DFT results

At the DFT (PBEsol) level, orthorhombic ordered Hf0.75Zr0.25 [Pmm2] shows a density of states within about 0.4 eV of the Fermi energy of 0.931 states/eV per atom, a G_VRH of 51.39 GPa and a Young's modulus E in the Hill approximation of 133.4 GPa. According to DFT-LDA, a strontium dopant on an yttrium site (Sr(Y)) in CaCu5-type YNi5 (1 in 6) has a density of states within about 0.4 eV of the Fermi energy of 1.324 states/eV per atom, an electron spin polarization in an energy window around E_F of -7.98 % and a maximum local spin moment of 0.111 Bohr magnetons. At the PBE+D3(BJ) level, orthorhombic ordered SbSBr0.5I0.5 [Pmn2_1] shows a compression modulus of 23 GPa. According to DFT-LDA, the tetragonal CoNiSi4 (100) surface [P4/nmm] (5.6 Å film) has a γ_surf of 1.95 J/m2. At the DFT (PBE) level, the (010) surface of W2MoGeSi5 [Cm] (6.9 Å film) shows a density of states within about 0.2 eV of the Fermi energy of 0.725 states/eV per atom. According to PW91, a 2D slab of VSe2 (remark: doubtful) has a work function of 5.19 eV. At the DFT-LDA level, a neutral Te vacancy (next to 3 P) in a sheet of AsPTe3 (30-atom cell) (remark: doubtful) shows an EA of 4.11 eV. At the PET-OMat-S (machine-learned potential) level, trigonal In6As5Sb [P3m1] shows a G_VRH of 22.00 GPa, a Young's modulus E in the Hill approximation of 56.74 GPa, a C11 of 75.30 GPa, a C12 of 33.85 GPa, a C13 of 23.40 GPa and a C33 of 92.97 GPa.